Q: What does r2SCAN meta-GGA give for TlMnAsI6 in No. 149 (remark: doubtful: it includes the strain energy of another functional's geometry)?
A: The energy of formation is -0.66 eV per atom.

Q: What does PET-OMAD-S (machine-learned potential) give for In5NAsP2Sb in No. 6?
A: The energy of formation is 0.02 eV per atom.

Q: What does r2SCAN+SOC give for Rh6Zn5B in No. 71?
A: The energy of formation is -0.36 eV per atom.

Task: estimate the MACE-MPA-0 (machine-learned potential) result for Ga4Al6P5Sb5 in No. 8.
Answer: energy of formation -0.28 eV per atom

Task: estimate the r2SCAN+rVV10 result for HfTiNbTe6 in No. 8.
Answer: energy of formation -0.75 eV per atom

Task: estimate the MACE-MPA-0 (machine-learned potential) result for LaBiPbSnO6 in No. 146.
Answer: energy of formation -1.99 eV per atom

Task: estimate the r2SCAN meta-GGA result for Cs4TlCl5 in No. 79.
Answer: energy of formation -2.03 eV per atom

Q: What does GGA-PBEsol give for ZnNbF6 in No. 148?
A: The energy of formation is -2.67 eV per atom.

Task: estimate the r2SCAN meta-GGA result for AuAg4Zn4 in I4/mmm (remark: doubtful: it includes the strain energy of another functional's geometry).
Answer: energy of formation -0.06 eV per atom

Task: estimate the GGA-PBEsol result for Y5AgS4 in No. 12.
Answer: energy of formation -1.76 eV per atom

Q: What does PET-OMat-S (machine-learned potential) give for Mn2Fe10Pt2CoNi in No. 44?
A: The energy of formation is -0.03 eV per atom.

Q: What does r2SCAN meta-GGA give for Rb2YScS4 in P-3m1?
A: The energy of formation is -2.10 eV per atom.

Q: What does MACE-MPA-0 (machine-learned potential) give for Ti2V2Si3 in No. 12?
A: The energy of formation is -0.48 eV per atom.

Q: What does r2SCAN meta-GGA give for Rh5Co7 in P3m1 (remark: doubtful: it includes the strain energy of another functional's geometry)?
A: The energy of formation is 0.03 eV per atom.

Q: What does r2SCAN meta-GGA give for Sc2Mn2PbSi in No. 74?
A: The energy of formation is -0.43 eV per atom.

Q: What does PET-OMat-S (machine-learned potential) give for MnAsS4 in C2/m (remark: doubtful: it includes the strain energy of another functional's geometry)?
A: The energy of formation is -0.31 eV per atom.